Calculated properties

1. rhombohedral Tl3SbSe3 in R3m: LDA hole effective mass (harmonic mean over directions) 0.250 mₑ